NbAl3 [I4/mmm] (D022 structure, in tension along [100], other stresses relaxed) was studied in r²SCAN (remark: past the first instability in r2SCAN), where its d(Nb–Al) of the most stretched bond at tensile strain ε = 15% equals 3.095 angstrom, its d(Nb–Al) of the most stretched bond at tensile strain ε = 15.7% equals 3.108 angstrom, its d(Nb–Al) of the most stretched bond at tensile strain ε = 16.2% equals 3.119 angstrom, its d(Nb–Al) of the most stretched bond at tensile strain ε = 16.9% equals 3.131 angstrom and its d(Nb–Al) of the most stretched bond at tensile strain ε = 17.5% equals 3.146 angstrom.